| crystal | space group | case | method | remark | result |
|---|---|---|---|---|---|
| ordered Ga₀.₇Al₀.₃ | P1̄, triclinic | lithium substituting for gallium (Li(Ga)) (site 4 of 4), 1 in every 28 substituted | LDA | doubtful: the cells may differ in a second way, such as a distortion that only some of them made, so their differences needn't come from the stated change | electronic density of states near the Fermi level (within about 0.4 eV) 0.362 states/eV per atom |
| Pd₈Si₂P | C2/m, monoclinic | - | PBEsol | - | atomic volume 14.0 Å^3/atom |
| SrZnRhSn₂ | P4/nmm, tetragonal | (100) facet, film thickness 6.9 Å | WC | doubtful: it includes the strain energy of another functional's geometry | surface energy per unit area 0.99 J m-2 |
| HfTiCr4 | F-43m | neutral Cr-on-Hf antisite, 24-atom cell | HSE06 | - | electronic density of states near the Fermi level (within about 0.4 eV) 0.419 states/eV per atom |